Calculated properties

At the G0W0@ωB97X-D3(BJ)//ωB97X-D3(BJ) level, gaseous MoI2 (name: molybdenum diiodide) (remark: not checked against measurements) shows a binding energy of occupied level 13 (counted from the highest, with levels of like energy grouped) of 11.9 eV and a binding energy of occupied level 14 (counted from the highest, with levels of like energy grouped) of 20.7 eV. At the G0W0@ωB97X-D3(BJ)//ωB97X-D3(BJ) level, gaseous CoO(OH) (name: hydroxooxocobalt) (remark: not checked against measurements) shows a binding energy of occupied level 13 (counted from the highest, with levels of like energy grouped) of 15.1 eV, a binding energy of occupied level 14 (counted from the highest, with levels of like energy grouped) of 15.6 eV, a binding energy of occupied level 15 (counted from the highest, with levels of like energy grouped) of 16.8 eV, a binding energy of occupied level 16 (counted from the highest, with levels of like energy grouped) of 17.4 eV, a binding energy of occupied level 17 (counted from the highest, with levels of like energy grouped) of 27.3 eV and a binding energy of occupied level 18 (counted from the highest, with levels of like energy grouped) of 29.4 eV. At the G0W0@ωB97X-D3(BJ)//ωB97X-D3(BJ) level, gaseous ZrCpH2 (name: (cyclopentadienyl)dihydridozirconium) (remark: not checked against measurements) shows a binding energy of occupied level 13 (counted from the highest, with levels of like energy grouped) of 36.0 eV and a binding energy of occupied level 14 (counted from the highest, with levels of like energy grouped) of 36.7 eV. At the G0W0@ωB97X-D3(BJ)//ωB97X-D3(BJ) level, gaseous IrF5 (name: iridium pentafluoride) (remark: not checked against measurements) shows a binding energy of occupied level 13 (counted from the highest, with levels of like energy grouped) of 18.1 eV, a binding energy of occupied level 14 (counted from the highest, with levels of like energy grouped) of 18.6 eV, a binding energy of occupied level 15 (counted from the highest, with levels of like energy grouped) of 18.9 eV, a binding energy of occupied level 16 (counted from the highest, with levels of like energy grouped) of 19.4 eV, a binding energy of occupied level 17 (counted from the highest, with levels of like energy grouped) of 19.6 eV and a binding energy of occupied level 18 (counted from the highest, with levels of like energy grouped) of 20.0 eV. According to G0W0@ωB97X-D3(BJ)//ωB97X-D3(BJ), gaseous Cu(OtBu) (name: (tert-butoxo)copper) (remark: not checked against measurements) has a binding energy of occupied level 13 (counted from the highest, with levels of like energy grouped) of 21.9 eV, a binding energy of occupied level 14 (counted from the highest, with levels of like energy grouped) of 24.0 eV and a binding energy of occupied level 15 (counted from the highest, with levels of like energy grouped) of 28.8 eV. According to G0W0@ωB97X-D3(BJ)//ωB97X-D3(BJ), gaseous NiCl2(thf) (name: dichloro(tetrahydrofuran)nickel) (remark: not checked against measurements) has a binding energy of occupied level 13 (counted from the highest, with levels of like energy grouped) of 12.2 eV, a binding energy of occupied level 14 (counted from the highest, with levels of like energy grouped) of 13.1 eV, a binding energy of occupied level 15 (counted from the highest, with levels of like energy grouped) of 13.2 eV, a binding energy of occupied level 16 (counted from the highest, with levels of like energy grouped) of 13.3 eV, a binding energy of occupied level 17 (counted from the highest, with levels of like energy grouped) of 13.3 eV and a binding energy of occupied level 18 (counted from the highest, with levels of like energy grouped) of 13.5 eV. At the G0W0@ωB97X-D3(BJ)//ωB97X-D3(BJ) level, gaseous Mo(NtBu)2Br2 (name: dibromobis(tert-butylimido)molybdenum) (remark: not checked against measurements) shows a binding energy of occupied level 13 (counted from the highest, with levels of like energy grouped) of 13.5 eV, a binding energy of occupied level 14 (counted from the highest, with levels of like energy grouped) of 14.3 eV, a binding energy of occupied level 15 (counted from the highest, with levels of like energy grouped) of 15.5 eV, a binding energy of occupied level 16 (counted from the highest, with levels of like energy grouped) of 15.7 eV, a binding energy of occupied level 17 (counted from the highest, with levels of like energy grouped) of 16.0 eV and a binding energy of occupied level 18 (counted from the highest, with levels of like energy grouped) of 18.1 eV. According to G0W0@ωB97X-D3(BJ)//ωB97X-D3(BJ), gaseous Cr(CO)3 (name: tricarbonylchromium) (remark: not checked against measurements; a ground state's spin is unsure) has a binding energy of occupied level 13 (counted from the highest, with levels of like energy grouped) of 19.1 eV, a binding energy of occupied level 14 (counted from the highest, with levels of like energy grouped) of 34.2 eV and a binding energy of occupied level 15 (counted from the highest, with levels of like energy grouped) of 34.9 eV. According to G0W0@ωB97X-D3(BJ)//ωB97X-D3(BJ), gaseous RuO(OH)2 (name: dihydroxooxoruthenium) (remark: not checked against measurements; a ground state's spin is unsure) has a binding energy of occupied level 13 (counted from the highest, with levels of like energy grouped) of 28.4 eV, a binding energy of occupied level 14 (counted from the highest, with levels of like energy grouped) of 29.4 eV and a binding energy of occupied level 15 (counted from the highest, with levels of like energy grouped) of 30.7 eV. According to G0W0@ωB97X-D3(BJ)//ωB97X-D3(BJ), gaseous SO2I2 (name: diiododioxosulfur) (remark: not checked against measurements) has a binding energy of occupied level 13 (counted from the highest, with levels of like energy grouped) of 22.5 eV, a binding energy of occupied level 14 (counted from the highest, with levels of like energy grouped) of 23.7 eV, a binding energy of occupied level 15 (counted from the highest, with levels of like energy grouped) of 32.0 eV and a binding energy of occupied level 16 (counted from the highest, with levels of like energy grouped) of 34.8 eV. At the G0W0@ωB97X-D3(BJ)//ωB97X-D3(BJ) level, gaseous NbCl5(AsH3) (name: (arsine)pentachloroniobium) (remark: not checked against measurements) shows a binding energy of occupied level 13 (counted from the highest, with levels of like energy grouped) of 25.2 eV. At the G0W0@ωB97X-D3(BJ)//ωB97X-D3(BJ) level, gaseous MnOBr2 (name: dibromooxomanganese) (remark: not checked against measurements) shows a binding energy of occupied level 13 (counted from the highest, with levels of like energy grouped) of 13.7 eV, a binding energy of occupied level 14 (counted from the highest, with levels of like energy grouped) of 14.2 eV, a binding energy of occupied level 15 (counted from the highest, with levels of like energy grouped) of 14.4 eV, a binding energy of occupied level 16 (counted from the highest, with levels of like energy grouped) of 14.6 eV, a binding energy of occupied level 17 (counted from the highest, with levels of like energy grouped) of 14.9 eV and a binding energy of occupied level 18 (counted from the highest, with levels of like energy grouped) of 15.1 eV.